DFT results

| Compound | System | Functional | Remark | Result |
|---|---|---|---|---|
| amorphous InGaZnO_x (In/Ga/Zn molar ratio 2/1/2) | 11 O atoms (those within 4 Å of the defect) at an O vacancy holding one H (charge +1; as H on metal; the missing O was bonded to 3 In; nearest metals In at 2.1 Å, In at 2.1 Å, In at 2.6 Å, In at 3.3 Å and Zn at 3.5 Å) | DFT-r2SCAN | not checked against measurements; a learned potential made the glass; without the cell's charged background, about 0.2 eV higher per unit of positive charge | mean O 1s binding energy shift in the initial-state approximation, relative to the same atoms without the defect 0.15 eV |
| amorphous ternary oxide containing indium and zinc in a mole ratio of 1 to 3 | 11 non-hydroxyl O atoms (those within 4 Å of the defect) at interstitial H (charge +1; as a hydroxyl; nearest metals Zn at 2.3 Å, Zn at 2.3 Å, Zn at 2.5 Å, Zn at 2.5 Å and In at 2.6 Å) | DFT-r2SCAN | not checked against measurements; a learned potential made the glass; without the cell's charged background, about 0.2 eV higher per unit of positive charge | mean O 1s binding energy shift in the initial-state approximation, relative to the same atoms without the defect 0.11 eV |
| amorphous InGaZnO$_{4}$ (a-InGaZnO$_{4}$) | 11 non-hydroxyl O atoms (those within 4 Å of the defect) at interstitial H (charge -1; as a hydroxyl; nearest metals Ga at 2.2 Å, Zn at 2.4 Å, Ga at 2.4 Å, In at 2.9 Å and Ga at 3.0 Å) | DFT-r2SCAN | not checked against measurements; a learned potential made the glass; metals trap two of the electrons, and in HSE06 such forms are almost never as stable as charge +1; includes a lasting rearrangement of the glass; without the cell's charged background, about 0.2 eV higher per unit of positive charge | mean O 1s binding energy shift in the initial-state approximation, relative to the same atoms without the defect -0.11 eV |
| m-HfO$_{2}$(010) between two W(110) contacts (5.6 extra O/nm²) | model's 5 O atoms bonded to three W and one Hf in the monoclinic HfO2(010) in a stack | PBEsol on r²SCAN geometries | atoms' shifts narrowly missed their lab check; one small model of the interface; the shift's zero is unsure by a few tenths of an eV | average initial-state O 1s core-level shift relative to the mean binding energy 3–5.5 Å from the metal in monoclinic HfO$_{2}$(010) 1.00 eV; minimum initial-state O 1s core-level shift relative to the mean line position 3 to 5.5 Å from the metal in monoclinic HfO$_{2}$(010) 0.85 eV; O 1s initial-state CLS, maximum (ref. mean line in m-HfO$_{2}$(010), 3–5.5 Å from metal) 1.12 eV |
| amorphous InGaZnO_x (In/Ga/Zn molar ratio 1/1/2) | 11 non-hydroxyl O atoms (those within 4 Å of the defect) at interstitial H (charge -1; as a hydroxyl; nearest metals Zn at 2.3 Å, Zn at 2.4 Å, In at 2.5 Å, Zn at 2.8 Å and Zn at 3.1 Å) | DFT-r2SCAN | not checked against measurements; a learned potential made the glass; metals trap two of the electrons, and in HSE06 such forms are almost never as stable as charge +1; without the cell's charged background, about 0.2 eV higher per unit of positive charge | mean O 1s binding energy shift in the initial-state approximation, relative to the same atoms without the defect -0.17 eV |
| amorphous ternary oxide containing indium and gallium in a mole ratio of 1 to 1 | 11 O atoms (those within 4 Å of the defect) at an O vacancy (charge +2; the missing O was bonded to 2 In and 1 Ga; nearest metals Ga at 2.5 Å, In at 2.5 Å, In at 2.6 Å, Ga at 2.7 Å and In at 3.4 Å) | DFT-r2SCAN | not checked against measurements; a learned potential made the glass; without the cell's charged background, about 0.2 eV higher per unit of positive charge | mean O 1s binding energy shift in the initial-state approximation, relative to the same atoms without the defect 0.03 eV |
| amorphous InGaZnO_x (In/Ga/Zn molar ratio 3/1/2) | 13 non-hydroxyl O atoms (those within 4 Å of the defect) at interstitial H (charge -1; as a hydroxyl; nearest metals Zn at 2.2 Å, In at 2.4 Å, In at 2.6 Å, In at 2.7 Å and Ga at 3.0 Å) | DFT-r2SCAN | not checked against measurements; a learned potential made the glass; metals trap two of the electrons, and in HSE06 such forms are almost never as stable as charge +1; without the cell's charged background, about 0.2 eV higher per unit of positive charge | mean O 1s binding energy shift in the initial-state approximation, relative to the same atoms without the defect -0.14 eV |
| amorphous In-Ga-Zn oxide (In:Ga:Zn = 1:2:1) | 11 non-hydroxyl O atoms (those within 4 Å of the defect) at interstitial H (charge +1; as a hydroxyl; nearest metals Ga at 2.4 Å, Ga at 2.4 Å, Zn at 2.4 Å, Ga at 2.7 Å and Zn at 2.8 Å) | DFT-r2SCAN | not checked against measurements; a learned potential made the glass; without the cell's charged background, about 0.2 eV higher per unit of positive charge | mean O 1s binding energy shift in the initial-state approximation, relative to the same atoms without the defect 0.10 eV |
| nitrided SiO2 on the polar faces of 4H-SiC | model's 3 O atoms bonded to one C and one Si in the amorphous SiO2 in a stack | PBEsol on HSE06 geometries | atoms' shifts narrowly missed their lab check; one small model of the interface | average initial-state oxygen 1s core-level binding energy shift with respect to the mean line position within the amorphous SiO$_{2}$ 0.60 eV; minimum initial-state O 1s core-level shift relative to the mean line inside the amorphous SiO$_{2}$ 0.49 eV; highest O 1s core-level BE shift excluding final-state effects, referenced to the mean line inside the amorphous SiO$_{2}$ 0.74 eV |
| amorphous Ga$_{2}$O$_{3}$ (a-Ga$_{2}$O$_{3}$) | 14 O atoms (those within 4 Å of the defect) at an O vacancy (charge +2; the missing O was bonded to 3 Ga; nearest metals Ga at 2.6 Å, Ga at 2.8 Å, Ga at 2.8 Å, Ga at 3.0 Å and Ga at 3.2 Å) | DFT-r2SCAN | not checked against measurements; a learned potential made the glass; without the cell's charged background, about 0.2 eV higher per unit of positive charge | mean O 1s binding energy shift in the initial-state approximation, relative to the same atoms without the defect 0.15 eV |
| amorphous In2O3 | 12 O atoms (those within 4 Å of the defect) at an O vacancy (charge 0; the missing O was bonded to 3 In; nearest metals In at 1.8 Å, In at 1.8 Å, In at 2.5 Å, In at 3.4 Å and In at 3.7 Å) | DFT-r2SCAN | not checked against measurements; a learned potential made the glass | mean O 1s binding energy shift in the initial-state approximation, relative to the same atoms without the defect 0.05 eV |
| amorphous InGaZnO_x (In/Ga/Zn molar ratio 4/2/3) | 13 non-hydroxyl O atoms (those within 4 Å of the defect) at interstitial H (charge +1; as a hydroxyl; nearest metals Ga at 2.5 Å, In at 2.5 Å, In at 2.6 Å, Ga at 2.7 Å and In at 2.8 Å) | DFT-r2SCAN | not checked against measurements; a learned potential made the glass; without the cell's charged background, about 0.2 eV higher per unit of positive charge | mean O 1s binding energy shift in the initial-state approximation, relative to the same atoms without the defect 0.11 eV |
| amorphous ternary oxide containing indium and zinc in a mole ratio of 1 to 1 | 11 O atoms (those within 4 Å of the defect) at interstitial H (charge -1; as H on metal; nearest metals Zn at 1.6 Å, In at 1.9 Å, Zn at 2.4 Å, Zn at 2.7 Å and In at 2.8 Å) | DFT-r2SCAN | not checked against measurements; a learned potential made the glass; usually not the lowest form at this charge; without the cell's charged background, about 0.2 eV higher per unit of positive charge | mean O 1s binding energy shift in the initial-state approximation, relative to the same atoms without the defect -0.07 eV |
| amorphous InGaZnO_x (In/Ga/Zn molar ratio 2/2/1) | 10 non-hydroxyl O atoms (those within 4 Å of the defect) at interstitial H (charge -1; as a hydroxyl; nearest metals Zn at 2.4 Å, Zn at 2.5 Å, In at 2.8 Å, In at 2.9 Å and In at 2.9 Å) | DFT-r2SCAN | not checked against measurements; a learned potential made the glass; metals trap two of the electrons, and in HSE06 such forms are almost never as stable as charge +1; includes a lasting rearrangement of the glass; without the cell's charged background, about 0.2 eV higher per unit of positive charge | mean O 1s binding energy shift in the initial-state approximation, relative to the same atoms without the defect -0.11 eV |
| amorphous InGaZnO_x (In/Ga/Zn molar ratio 5/1/6) | 12 O atoms (those within 4 Å of the defect) at an O vacancy holding one H (charge -1; as H on metal; the missing O was bonded to 1 In, 1 Ga and 1 Zn; nearest metals Ga at 1.6 Å, In at 2.2 Å, Zn at 2.9 Å, In at 3.3 Å and In at 3.5 Å) | DFT-r2SCAN | not checked against measurements; a learned potential made the glass; it may ionize in a larger cell; metals trap two of the electrons, and in HSE06 such forms are almost never as stable as charge +1; without the cell's charged background, about 0.2 eV higher per unit of positive charge | mean O 1s binding energy shift in the initial-state approximation, relative to the same atoms without the defect -0.13 eV |
| SiO$_{2}$/Al$_{0.25}$Ga$_{0.75}$N system (polar Al$_{0.25}$Ga$_{0.75}$N orientations) | model's 17 O atoms bonded to one Ga and one Si in the amorphous SiO2 in a stack | PBEsol on HSE06 geometries | atoms' shifts narrowly missed their lab check; one small model of the interface | average initial-state oxygen 1s core-level binding energy shift with respect to the mean line position within the amorphous SiO$_{2}$ -0.40 eV; minimum initial-state O 1s core-level shift relative to the mean line inside the amorphous SiO$_{2}$ -0.90 eV; highest O 1s core-level BE shift excluding final-state effects, referenced to the mean line inside the amorphous SiO$_{2}$ 0.05 eV |
| amorphous InGaZnO_x (In/Ga/Zn molar ratio 4/1/1) | 19 non-hydroxyl O atoms (those within 4 Å of the defect) at an O vacancy holding two H (charge +2; as one H on metal and a hydroxyl; the missing O was bonded to 2 In, 1 Ga and 1 Zn; nearest metals In at 1.6 Å, Ga at 2.4 Å, In at 2.5 Å, Zn at 2.8 Å and In at 3.7 Å) | DFT-r2SCAN | not checked against measurements; a learned potential made the glass; without the cell's charged background, about 0.2 eV higher per unit of positive charge | mean O 1s binding energy shift in the initial-state approximation, relative to the same atoms without the defect 0.11 eV |